First-principles data

Task: estimate the HSE result for TiNb8 (I4/mmm) (biaxial ε∥ = -3.6%, (100) plane).
Answer: N(E) within ~0.2 eV of EF 1.163 states/eV per atom, strain energy per atom 38.06 meV per atom and average in-plane stress (tensile positive) -9.497 GPa

Task: estimate the GGA-PBEsol result for PdFr2F5 (P4/mmm) (biaxial ε∥ = +1%, (001) plane).
Answer: N(E) within ~0.2 eV of EF 0.069 states/eV per atom, strain energy per atom 0.013 meV per atom and average in-plane stress (tensile positive) 0.364 GPa

Q: What does r²SCAN give for PdTiGe (P-6m2)?
A: The N(E) within ~0.2 eV of EF is 0.486 states/eV per atom, the G_VRH is 62.22 GPa, the polycrystalline Young's modulus (Hill) is 165.3 GPa, the C11 is 280.1 GPa, the C12 is 165.4 GPa and the C13 is 90.41 GPa.

Task: estimate the HSE06+D3(BJ) result for TaZrSTe3 (P3m1) (biaxially strained by +3% in the (0001) plane, cell otherwise fixed).
Answer: N(E) within ~0.2 eV of EF 0.503 states/eV per atom, strain energy per atom 19.52 meV per atom and average in-plane stress (tensile positive) 3.968 GPa